Calculated properties

| crystal | system | theory | remark | BE(W 4f7/2) relative to the Fermi edge with single-line experimental calibration [eV] | E_B(W 4f7/2) − E_B(substrate W 4f7/2) [eV] | initial-state component of the W 4f7/2 binding energy shift with respect to the substrate line [eV] | W 4f7/2 core-level shift from the substrate line (final-state part only) [eV] |
|---|---|---|---|---|---|---|---|
| adsorbate-free W(110) | surface W atom (bonded to 10 W, and to Br and Hf of the adsorbate; level with the adsorbate-free surface's top heavy atom; one of 4 alike) beside reacted HfBr4 (split into Br2Hf (on W) and 2 × Br (on W)), adsorbed at an areal density of 0.88/nm² | r²SCAN ΔSCF on r²SCAN+rVV10 geometries | its lab check passed, but had no case like this; other products may be lower | 31.07 | -0.32 | -0.23 | -0.09 |